- TaCuAg2Te4 (P-42m): r2SCAN+rVV10 theoretical Kane energy E_P of the lowest direct interband transition 0.00 eV
- GaCuSiSe4 (I-4): DFT (r2SCAN) theoretical Kane energy E_P of the lowest direct interband transition 5.03 eV
- MoV3O6 (R3), gap: HSE06, wavelength: 589, thickness: 50: r2SCAN+U theoretical Kane energy E_P of the lowest direct interband transition 0.00 eV
- KSbS2 (C2/c): DFT (r2SCAN) theoretical Kane energy E_P of the lowest direct interband transition 0.00 eV